Calculated properties

## (010)-oriented monoclinic Ga2 S1 Se1 Te1 surface in Cm, monoclinic, 9.7 Å film
HISS results
VBM depth below vacuum: 6.36 eV

## (10-10)-oriented hexagonal Pd2 Sb1 Y1 surface in P6_3/mmc, hexagonal, 11.7 Å film
PBEsol results
E_surf: 1.50 J/m2

## tetragonal As2 Sc3 Te1 in I4/mmm, tetragonal
PBEsol results
density of states N(E) averaged over approximately E_F ± 0.4 eV: 0.352 states/eV per atom

## Ti4CO5 in C2/m, (100) surface, 18.3 Å film
LDA+U results
E_vac − E_F: 3.51 eV

## monoclinic As1 Ga1 In1 N1 in Cm, monoclinic
HSE12s results
calculated E_gap: 0.00 eV

## trigonal ordered In0.25Ga0.75Se0.875S0.125 in P3m1, trigonal, neutral Se monovacancy (V_Se) (site 3 of 7), 48-atom cell, from the pure elements
mBEEF results
remark: doubtful: it includes the strain energy of another functional's geometry
E_f: 2.93 eV

## (101)-oriented tetragonal Al4 Mo2 Sc1 surface in I4/mmm, tetragonal, 4.1 Å film
HSE06 results
remark: doubtful: it includes the strain energy of another functional's geometry
E_surf: 1.78 J/m2

## tetragonal ordered Sr0.5Ca0.5RhGe in P4mm, tetragonal
vdW-DF3-opt1 results
density of states N(E) averaged over approximately E_F ± 0.4 eV: 0.575 states/eV per atom
Voigt–Reuss–Hill shear modulus: 38.97 GPa
polycrystalline Young's modulus (Hill): 96.82 GPa
C11: 146.9 GPa
C12: 57.23 GPa
C13: 41.67 GPa

## monoclinic Cl2 I2 Zr1 in P2/c, monoclinic, neutral Cl monovacancy (V_Cl), 30-atom cell, from the pure elements
MACE-MPA-0+D3(BJ) (machine-learned potential) results
E_f: 3.30 eV

## BaH4O2Br2 in C2/c, neutral O vacancy, 36-atom cell, from the pure elements
HSE06 results
E_f: 3.46 eV

## (110)-oriented tetragonal Fe2 Mn4 Ni3 Pt1 surface in P4mm, tetragonal, 8.1 Å film
PBEsol results
remark: doubtful: the cells may be in different spin or electronic states, so their differences needn't come from the stated change
E_vac − E_F: 4.86 eV

## (11-20)-oriented trigonal C3 Hf1 Nb1 V1 surface in P3m1, trigonal, 4.7 Å film
r2SCAN results
E_vac − E_F: 3.86 eV

## Hf4TiN5 in I4/m, (110) surface, 5.0 Å film
PBEsol results
E_vac − E_F: 2.92 eV

## cubic Mo1 Ta1 Ti1 W1 in F-43m, cubic, neutral Ti antisite on the W site (Ti_W), 32-atom cell
r2SCAN results
density of states N(E) averaged over approximately E_F ± 0.4 eV: 1.165 states/eV per atom

## monoclinic ordered Co3Al1.5Ga2.5 in Pm, monoclinic
MACE-MPA-0 (machine-learned potential) results
enthalpy of mixing ΔH_mix from the R-3m end members Co3Ga4 and Co3Al4: 0.462 meV atom⁻¹

## rhombohedral Ag1 Cr4 Se6 Te2 Zn1 in R3m, rhombohedral
r2SCAN results
net magnetic moment μ: 0.81 μ_B/atom